DFT results

Within r²SCAN+rVV10, a free-standing (110) film of 8 cation layers cut from monoclinic (P21/c) ZrO2 (with 3 × (O added as a peroxide) on each face per 39 Å² cell) (remark: not checked against measurements; the k-mesh can miss a band edge) is found to have an electron affinity from the bulk CBM, averaged over both surfaces of 3.74 eV.
Within HSE06 on r²SCAN+rVV10 geometries, a free-standing (001) slab of monoclinic (P21/c) Hf0.5Zr0.5O2 with 6 cation layers (ordered in alternate Hf and Zr planes, both in-plane lattice constants strained by -3%, zero adsorbate coverage) (remark: not checked against measurements; the k-mesh can miss a band edge) is found to have an electron affinity χ referenced to the bulk CBM on the side with the higher vacuum level of 3.13 eV and a depth of the bulk conduction band minimum below vacuum on the lower-vacuum-level side of 3.03 eV.
Within r²SCAN+rVV10, a free-standing (-101) slab of monoclinic (P21/c) HfO2 with 12 cation layers (bare surfaces) (remark: not checked against measurements; the k-mesh can miss a band edge) is found to have an electron affinity from the bulk CBM, averaged over both surfaces of 2.44 eV.
Within HSE06 on r²SCAN+rVV10 geometries, a free-standing brookite TiO2(100) slab with 6 cation layers (indexed with a = 9.2 Å, b = 5.4 Å, c = 5.1 Å, clean slab biaxially strained by -2%) (remark: not checked against measurements; the k-mesh can miss a band edge) is found to have an electron affinity from the bulk CBM, averaged over both surfaces of 4.78 eV.